bare Cu(111) versus 4H-SiC(0001), with one H on each top Si atom, initial uptake of tetrakis(ethylmethylamido)hafnium with no inhibitor, precursor at 10 Pa by transition-state theory on rev-vdW-DF2//r2SCAN+rVV10 (no better than guessing on published processes) (remark: this method missed its lab check on sticking probabilities; first steps on ideal surfaces, not a film's selectivity; this approach missed its lab check on selectivity; uptake on Cu(111) may be too high; uptake on H-terminated SiC may be too low) -> log10 uptake-rate ratio, Cu(111) vs. H-terminated SiC, at 150 °C 24.2, log10 uptake-rate ratio, Cu(111) vs. H-terminated SiC, at 250 °C 20.9, log10 uptake-rate ratio, Cu(111) vs. H-terminated SiC, at 350 °C 17.8
bare a-HfO₂, reaction [C4H9S]* + Hf(NMe2)4 → NMe2* + [C4H9S]Hf(NMe2)3 (Hf(NMe2)4 = tetrakis(dimethylamido)hafnium) at a full inhibitor layer of butanethiol (bound by BuSH → C4H9S* + H*; 0.8 per nm²), 1.19 nm² cell, gas at 10 Pa by transition-state theory on ωB97M-V//r2SCAN+rVV10 (remark: not checked against measurements; no saddle was found; one patch of a glass that a learned potential made; the products lie above the transition state; with estimated vibrations) -> decadic logarithm of the reaction probability per incident molecule at 250 °C -2.0
Ru (101̄0), bare, reaction MoOCl4 → MoCl4* + O*, 0.92 nm² cell by RPBE//r2SCAN+rVV10 (remark: r2SCAN+rVV10 missed its lab check on barriers; a higher saddle may lie on the way; its electronic state is in doubt; r2SCAN+rVV10's magnetism here may be an artefact) -> transition-state level, with the zero of energy at the separated reactants -2.99 eV
Mo (110), bare, MoO2Cl2 adsorbed on a full inhibitor layer of iodoethane (bound by EtI → C2H5* + I*; 2.6 per nm²), less one molecule per cell,, 1.54 nm² cell by optB88-vdW//r2SCAN+rVV10 (remark: not checked against measurements; its electronic state is in doubt) -> molecular E_ads, negative for exothermic adsorption -3.33 eV
disordered RuO₂ layer on Ru(0001), with 3.8 OH per nm² (a model of ruthenium's native oxide), reaction MoCl5 → MoCl4* + Cl* at a full inhibitor layer of acetylacetone (enol) (bound by Hacac + OH* → C5H7O2* + H2O; 2.5 per nm²), 1.57 nm² cell by rev-vdW-DF2//r2SCAN+rVV10 (remark: not checked against measurements; its electronic state is in doubt; one patch of a glass that a learned potential made) -> transition-state level, with the zero of energy at the separated reactants -0.89 eV, reaction barrier from the adsorbed state 0.68 eV, change in transition-state energy due to the inhibitor (inhibited − uninhibited, most favorable site on each) 0.86 eV, energy of the adsorbed products relative to the separated reactants -1.90 eV
bare Rh(111), reaction [C4H9S]* + MoCl5 → Cl* + [C4H9S]MoCl4 at a full inhibitor layer of butanethiol (bound by BuSH → C4H9S* + ½ H2; 7.0 per nm²), 0.99 nm² cell, gas at 10 Pa by transition-state theory on optB88-vdW//r2SCAN+rVV10 (remark: not checked against measurements; a surface atom is drawn up, over an unknown barrier; an inhibitor lifts off the surface, over an unknown barrier; from a constrained structure, not a true saddle; its electronic state is in doubt; r2SCAN+rVV10's magnetism here may be an artefact; the adsorbed precursor is ionized, so this holds only at about one per cell; the final products' energy is unknown; with estimated vibrations) -> log₁₀ of the net reaction rate per surface site (s⁻¹) at 250 °C, side reactions ignored -27.2, log₁₀ of the net reaction rate per surface site (s⁻¹) at 400 °C, side reactions ignored -21.5, log₁₀ of the net reaction rate per surface site (s⁻¹) at 550 °C, side reactions ignored -17.8
a-TiO₂/O-Mo(PhEt)(PhEt·H)* with 4.1 OH nm⁻², formed via O-H* + Mo(PhEt)2 → O-Mo(PhEt)(PhEt·H)*, reaction Mo(PhEt)(PhEt·H)* + H2 → Mo(PhEt·H)(H2)* + PhEt (with the co-reactant's H-H bond parted), 1.46 nm² cell by HSE06-D3(BJ)//r2SCAN+rVV10 (remark: not checked against measurements; a higher saddle may lie on the way; a lower path may exist; an unconfirmed saddle; its electronic state is in doubt; one patch of a glass that a learned potential made; the precursor's own reaction is doubtful) -> reaction barrier from the adsorbed state 1.30 eV, transition-state level, with the zero of energy at the separated reactants 1.18 eV
α-cristobalite SiO2(101) with 4.9 Cl per nm², reaction Cl* + MoOCl4 → MoOCl5* (bound by one of its O in the place of that Cl), 1.63 nm² cell by r2SCAN+rVV10 (remark: not checked against measurements) -> energy of the adsorbed products relative to the separated reactants -0.19 eV
pristine NiAl(110) against an amorphous SiO₂ surface carrying 4.1 OH groups per nm², initial uptake of (cyclopentadienyl)tris(dimethylamido)hafnium with no inhibitor, precursor at 10 Pa by transition-state theory on optB88-vdW//r2SCAN+rVV10 (no better than guessing on published processes) (remark: r2SCAN+rVV10 missed its lab check on sticking probabilities; first steps on ideal surfaces, not a film's selectivity; one patch of a glass that a learned potential made; the limits are for a further step that takes 1 s or no time; the slab has a lower form; this approach missed its lab check on selectivity; uptake on NiAl(110) may be too high) -> lower bound of log10 of the NiAl(110)-to-SiO₂ uptake-rate ratio at 150 °C -6.9, lower bound of log10 of the NiAl(110)-to-SiO₂ uptake-rate ratio at 250 °C -7.1, lower bound of log10 of the NiAl(110)-to-SiO₂ uptake-rate ratio at 350 °C -7.2, upper-bound log10 uptake-rate ratio NiAl(110)/SiO₂ at 150 °C -1.1, upper-bound log10 uptake-rate ratio NiAl(110)/SiO₂ at 250 °C -2.8, upper-bound log10 uptake-rate ratio NiAl(110)/SiO₂ at 350 °C -3.9
bare Cu(111), reaction HfCp(OMe)3 → Hf(C5H5)(OMe)2* + OMe* (HfCp(OMe)3 = (cyclopentadienyl)trimethoxohafnium) at a full inhibitor layer of acetylacetone (enol) (bound by Hacac → C5H7O2* + ½ H2; 2.7 per nm²), 1.48 nm² cell by rev-vdW-DF2//r2SCAN+rVV10 (remark: not checked against measurements; a product has no bond to the surface, and might desorb; the inhibitors move aside, over an unknown barrier) -> energy of the adsorbed products relative to the separated reactants -0.67 eV
bare TiN(100), bis(cyclopentadienyl)nickel adsorbed on a full inhibitor layer of butanethiol (bound by BuSH → C4H9S* + ½ H2; 5.6 per nm²), 1.78 nm² cell, gas at 10 Pa by transition-state theory on optB88-vdW//r2SCAN+rVV10 (remark: not checked against measurements; the reference layer relaxed to a lower form; with estimated vibrations) -> log10 θ_eq of the intact molecule at 250 °C, neglecting reactions -8.4
H/Si(100)-(2×1) at one H per dimer atom, H2O adsorbed on a full inhibitor layer of butylphosphonic acid (bound by BuPO3H2 + H* → PC4H10O3* + H2; 5.1 per nm²), 1.18 nm² cell by HSE06-D3(BJ)//r2SCAN+rVV10 (remark: r2SCAN+rVV10 missed its lab check on layers' densities and losses) -> molecular E_ads, negative for exothermic adsorption -0.33 eV
hydroxylated (0001) surface of wurtzite ZnO with 5.6 bridging OH groups per nm², reaction O-H* + HfCl4 → O-HfCl3* + HCl at a full inhibitor layer of butanethiol (bound by BuSH + OH* → C4H9S* + H2O; 5.5 per nm²), less one molecule per cell,, 1.44 nm² cell, gas at 10 Pa by transition-state theory on ωB97M-V//r2SCAN+rVV10 (remark: not checked against measurements; from a constrained structure, not a true saddle; other bonds change too; the polar slab has an unscreened field; the top may be a constrained point on the way into the layer; with estimated vibrations) -> log₁₀ of the net reaction rate per surface site (s⁻¹) at 150 °C, side reactions ignored 2.2, log₁₀ of the net reaction rate per surface site (s⁻¹) at 250 °C, side reactions ignored 1.6, log₁₀ of the net reaction rate per surface site (s⁻¹) at 350 °C, side reactions ignored 1.2
a-MoO₃ with 4.1 OH/nm² (Mo native oxide model), MoO2Cl2 adsorbed on a full inhibitor layer of ethanol (bound by EtOH + OH* → C2H5O* + H2O; 3.4 per nm²), less one molecule per cell,, 1.46 nm² cell by transition-state theory on HSE06-D3(BJ)//r2SCAN+rVV10 (remark: not checked against measurements; one patch of a glass that a learned potential made; with estimated vibrations) -> Arrhenius desorption activation energy of the intact molecule at 400 °C 0.69 eV, base-10 logarithm of the rate constant for desorption of the intact molecule in s⁻¹ at 250 °C 11.5, base-10 logarithm of the rate constant for desorption of the intact molecule in s⁻¹ at 400 °C 13.0
NiAl(110) (clean surface), reaction HfCp(NMe2)3 → Hf(C5H5)(NMe2)2* + NMe2* (HfCp(NMe2)3 = (cyclopentadienyl)tris(dimethylamido)hafnium), 0.92 nm² cell, gas at 10 Pa by transition-state theory on rev-vdW-DF2//r2SCAN+rVV10 (remark: this method missed its lab check on sticking probabilities; crowded by its periodic images; the product can fall back, so it assumes a further step that takes 1 s; the saddle may be that of another motion) -> log₁₀ of the net reaction rate per surface site (s⁻¹) at 150 °C, side reactions ignored -9.5, log₁₀ of the net reaction rate per surface site (s⁻¹) at 250 °C, side reactions ignored -11.3, log₁₀ of the net reaction rate per surface site (s⁻¹) at 350 °C, side reactions ignored -12.5, log₁₀ of the net reaction rate per surface site (s⁻¹) at 450 °C, side reactions ignored -13.4
OH-covered wurtzite CoO(0001) (5.7 bridging OH/nm²) as a model for the native oxide on Co, reaction O-H* + SiMe2(NMe2)2 → O-SiMe2(NMe2)* + HNMe2 (SiMe2(NMe2)2 = bis(dimethylamino)dimethylsilane), 1.40 nm² cell by optB88-vdW//r2SCAN+rVV10 (remark: r2SCAN+rVV10 missed its lab check on barriers; a lower path may exist; this method nearly closes the oxide's gap) -> transition-state level, with the zero of energy at the separated reactants -0.17 eV
W (110), bare, MoCl5 adsorbed on a full inhibitor layer of HCOOH (bound by HCOOH → CHO2* + ½ H2; 7.4 per nm²), 1.48 nm² cell, gas at 10 Pa by transition-state theory on optB88-vdW//r2SCAN+rVV10 (remark: not checked against measurements; with estimated vibrations) -> log10 θ_eq of the intact molecule at 400 °C, neglecting reactions -1.1
amorphous WO₃ with 4.1 OH/nm² (model of the native oxide on W), reaction C5H13O3Si* + H2 → C5H14O3Si + H* at a full inhibitor layer of trimethoxy(propyl)silane (bound by Si(nPr)(OMe)3 + H* → SiC5H13O2* + CH4O; 2.0 per nm²), 1.46 nm² cell by rev-vdW-DF2//r2SCAN+rVV10 (remark: r2SCAN+rVV10 missed its lab check on layers' densities and losses; one patch of a glass that a learned potential made; the adsorbed and transition states count from slightly different forms of the surface; the reference surface relaxed to a lower form) -> reaction barrier from the adsorbed state 2.04 eV
OH-terminated 4H-SiC(0001) (one OH per surface Si atom), reaction O-H* + Hf(NEtMe)4 → O-Hf(NEtMe)3* + HNEtMe (Hf(NEtMe)4 = tetrakis(ethylmethylamido)hafnium), 1.80 nm² cell by optB88-vdW//r2SCAN+rVV10 (remark: not checked against measurements; on the hexagonally stacked one of this polytype's two terraces; the gaseous product is hardly bound there) -> energy of the adsorbed products relative to the separated reactants -1.59 eV
Ir (111), bare, MoO2Cl2 adsorbed on a full inhibitor layer of butanethiol (bound by BuSH → C4H9S* + ½ H2; 5.7 per nm²), less one molecule per cell,, 1.59 nm² cell by optB88-vdW//r2SCAN+rVV10 (remark: not checked against measurements; the adsorbed precursor is ionized, so this holds only at about one per cell) -> molecular E_ads, negative for exothermic adsorption -1.11 eV
OH-terminated amorphous Ta₂O₅ (4.7 OH nm⁻²), (1,3-cyclohexadiene)(p-cymene)ruthenium adsorbed, 1.27 nm² cell by ωB97M-V//r2SCAN+rVV10 (remark: not checked against measurements; one patch of a glass that a learned potential made; the slab has a lower form) -> molecular E_ads, negative for exothermic adsorption -1.63 eV
OH-terminated amorphous Al₂O₃ (7.2 OH nm⁻²), reaction O-H* + ZnEt2 → O-ZnEt* + C2H6 (ZnEt2 = diethylzinc) at a full inhibitor layer of aniline (bound by aniline + OH* → C6H6N* + H2O; 4.5 per nm²), less one molecule per cell,, 1.11 nm² cell by ωB97M-V//r2SCAN+rVV10 (remark: not checked against measurements; crowded by its periodic images; one patch of a glass that a learned potential made; the slab has a lower form) -> reaction barrier from the adsorbed state 0.92 eV
H/Ge(100)-(2×1) at one H per dimer atom, tetrakis(dimethylamido)hafnium adsorbed, 1.28 nm² cell, gas at 10 Pa by transition-state theory on HSE06-D3(BJ)//r2SCAN+rVV10 (remark: not checked against measurements) -> log10 θ_eq of the intact molecule at 250 °C, neglecting reactions -7.7
Ru(0001) (clean) vs. a-SiO₂ (4.1 OH nm⁻²), initial uptake of Co(CO)3(NO) with no inhibitor, precursor at 10 Pa by transition-state theory on rev-vdW-DF2//r2SCAN+rVV10 (no better than guessing on published processes) (remark: this method missed its lab check on sticking probabilities; first steps on ideal surfaces, not a film's selectivity; one patch of a glass that a learned potential made; the slab has a lower form; this approach missed its lab check on selectivity; uptake on Ru(0001) may be too high) -> log10(R_Ru(0001)/R_SiO₂) for uptake at 150 °C 15.1, log10(R_Ru(0001)/R_SiO₂) for uptake at 250 °C 12.9, log10(R_Ru(0001)/R_SiO₂) for uptake at 350 °C 11.3
amorphous Si3N4 with 4.3 NH2 and 4.3 NH per nm², reaction N-H* + HfCp(NMe2)3 → N-Hf(C5H5)(NMe2)2* + HNMe2 (HfCp(NMe2)3 = (cyclopentadienyl)tris(dimethylamido)hafnium) at a full inhibitor layer of octylphosphonic acid (bound by OctPO3H2 + NH2* → PC8H18O3* + NH3; 4.3 per nm²), less one molecule per cell,, 1.16 nm² cell by r2SCAN+rVV10 (remark: not checked against measurements; from a constrained structure, not a true saddle; its edge-sharing tetrahedra may be unusually reactive; one patch of a glass that a learned potential made; the reference layer relaxed to a lower form; the slab has a lower form) -> transition-state level, with the zero of energy at the separated reactants 5.68 eV, reaction barrier from the adsorbed state 6.42 eV, change in transition-state energy due to the inhibitor (inhibited − uninhibited, most favorable site on each) 6.17 eV
Pt (111), bare, reaction Ru(EtCp)(NC4H4) → C11H12NRu* + H* (by C-H scission; Ru(EtCp)(NC4H4) = (ethylcyclopentadienyl)(pyrrolyl)ruthenium), 1.07 nm² cell by rev-vdW-DF2//r2SCAN+rVV10 (remark: not checked against measurements; its electronic state is in doubt) -> energy of the adsorbed products relative to the separated reactants, with surface annealing -2.42 eV
pristine cubic TaN(100), distorted, reaction [C2H3O2]* + HfCl4 → Cl* + [C2H3O2]HfCl3* at a full inhibitor layer of acetic acid (bound by AcOH → C2H3O2* + ½ H2; 5.2 per nm²), 1.54 nm² cell by optB88-vdW//r2SCAN+rVV10 (remark: not checked against measurements; its electronic state is in doubt; the ideal slab's distortion is peculiar to this cell) -> reaction barrier from the adsorbed state 0.86 eV
Si0.5Ge0.5(100), with OH on each dimer's Si and H on its Ge, on alternate sides of the row, reaction Ge-H* + MoOCl4 → Ge-Cl* + MoHOCl3, 1.22 nm² cell, gas at 10 Pa by transition-state theory on r2SCAN+rVV10 (remark: this method missed its lab check on sticking probabilities; an electron probably moves on adsorption; one random arrangement of the alloy; with estimated vibrations) -> log₁₀ of the net reaction rate per surface site (s⁻¹) at 150 °C, side reactions ignored -0.9, log₁₀ of the net reaction rate per surface site (s⁻¹) at 250 °C, side reactions ignored 1.5, log₁₀ of the net reaction rate per surface site (s⁻¹) at 350 °C, side reactions ignored 3.1, log₁₀ of the net reaction rate per surface site (s⁻¹) at 450 °C, side reactions ignored 3.5
clean CoSi₂(111) surface with Si-Co-Si trilayer termination, reaction [C4H9S]* + MoCl5 → Cl* + [C4H9S]MoCl4 at a full inhibitor layer of butanethiol (bound by BuSH → C4H9S* + H*; 3.6 per nm²), 1.10 nm² cell by rev-vdW-DF2//r2SCAN+rVV10 (remark: not checked against measurements; the adsorbed precursor is ionized, so this holds only at about one per cell) -> reaction barrier from the adsorbed state 1.89 eV
hydroxylated hexagonal La2O3(0001), with 10.0 OH per nm², reaction Ru(tmm)(CO)3 → Ru(tmm)(CO)2* + CO (Ru(tmm)(CO)3 = tricarbonyl(trimethylenemethane)ruthenium) at a full inhibitor layer of butanethiol (bound by BuSH + OH* → C4H9S* + H2O; 5.8 per nm²), less one molecule per cell,, 1.20 nm² cell, gas at 10 Pa by transition-state theory on HSE06-D3(BJ)//r2SCAN+rVV10 (remark: not checked against measurements; from a constrained structure, not a true saddle; the slab has a lower form; the surface has many forms, and lower ones may exist; with estimated vibrations) -> decadic logarithm of the rate coefficient in s⁻¹ for reaction out of the adsorbed state at 250 °C -25.6
bare Cu(111) versus α-cristobalite SiO2(101) with 4.9 NH2 per nm², initial uptake of (cyclopentadienyl)tris(dimethylamido)hafnium with no inhibitor, precursor at 10 Pa by transition-state theory on r2SCAN+rVV10 (no better than guessing on published processes) (remark: this method missed its lab check on sticking probabilities; first steps on ideal surfaces, not a film's selectivity; the slab has a lower form; this approach missed its lab check on selectivity; uptake on Cu(111) may be too high) -> log10 of the uptake rate on Cu(111) over that on aminated cristobalite (150 °C) 3.9, log10 of the uptake rate on Cu(111) over that on aminated cristobalite (250 °C) 4.5, log10 of the uptake rate on Cu(111) over that on aminated cristobalite (350 °C) 4.4
bare cubic TaN(100), distorted versus amorphous SiO2 with 4.1 OH per nm², initial uptake of (benzene)(1,3-cyclohexadiene)ruthenium with no inhibitor, precursor at 10 Pa by transition-state theory on optB88-vdW//r2SCAN+rVV10 (no better than guessing on published processes) (remark: r2SCAN+rVV10 missed its lab check on sticking probabilities; first steps on ideal surfaces, not a film's selectivity; one patch of a glass that a learned potential made; the limits are for a further step that takes 1 s or no time; the slab has a lower form; this approach missed its lab check on selectivity; uptake on SiO2 may be too low; uptake on TaN(100) may be too high) -> lower bound of log10 of the TaN(100)-to-SiO₂ uptake-rate ratio at 150 °C 0.0, lower bound of log10 of the TaN(100)-to-SiO₂ uptake-rate ratio at 250 °C 0.6, lower bound of log10 of the TaN(100)-to-SiO₂ uptake-rate ratio at 350 °C 1.3, upper-bound log10 uptake-rate ratio TaN(100)/SiO₂ at 150 °C 1.1, upper-bound log10 uptake-rate ratio TaN(100)/SiO₂ at 250 °C 4.5, upper-bound log10 uptake-rate ratio TaN(100)/SiO₂ at 350 °C 6.9